Simulation summary

Calculations on GaAlO3 in P2/m with HSE06 hybrid DFT (remark: doubtful: it includes the strain energy of another functional's geometry) yield an E_f of -2.49 eV/atom.
With r²SCAN-L, we obtain for PtTi in R-3m, #166 an E_f of -0.56 eV/atom.
With r2SCAN meta-GGA, we obtain for Pt2NiFe in P-1, #2 an E_f of -0.24 eV/atom.
With MACE-MPA-0 (machine-learned potential), we obtain for NiCaGe2 in Cmcm, #63 an E_f of -0.55 eV/atom.
Calculations on cubic perovskite KYbF3 in Pm-3m with DFT (PBEsol) (remark: doubtful: two programs disagree under PBEsol) yield an E_f of -3.68 eV/atom.
Calculations on Al2Ni4ZrSc in P-6m2, #187 with RPA@r²SCAN yield an E_f of -0.57 eV/atom.
Calculations on Ag3PdSc4 in P4/mmm, #123 with MS-B86bl yield an E_f of -0.51 eV/atom.
Calculations on magnesium hexafluorostannate in R-3, #148 with HSE06 hybrid DFT yield an E_f of -3.05 eV/atom.
Calculations on Sn2Cu2Ca in Cmcm, #63 with DFT-LDA (remark: doubtful: it includes the strain energy of another functional's geometry) yield an E_f of -0.32 eV/atom.
With HSE06 hybrid DFT, we obtain for Ni4Au3 in I4/mmm (spins ferromagnetic) (remark: doubtful: it includes the strain energy of another functional's geometry) an E_f of -0.01 eV/atom.
Calculations on BiZn2I in P4/mmm, #123 with PET-OMat-S (machine-learned potential) yield an E_f of -0.01 eV/atom.
Calculations on In6Pd in P4/mmm, #123 with DFT-LDA (remark: doubtful: it includes the strain energy of another functional's geometry) yield an E_f of -0.11 eV/atom.
Calculations on Ti3Co2Cu in P4/mmm with RPA@r²SCAN yield an E_f of -0.22 eV/atom.
Calculations on NbTiF6 in Fm-3m, #225 with DFT (PBEsol) (remark: doubtful: a missing or small moment may come from starting with too little spin, or none) yield an E_f of -2.98 eV/atom.
With DFT (PBEsol), we obtain for HfZr2TiN4 in C2 an E_f of -1.88 eV/atom.
With r2SCAN meta-GGA, we obtain for InAu2Co2Sb in P-6m2, #187 (remark: doubtful: it includes the strain energy of another functional's geometry) an E_f of 0.30 eV/atom.